DFT results

compound	system	functional	mean in-plane Young's modulus of the sheet [N/m]
As	two-dimensional crystal	PBEsol	35.59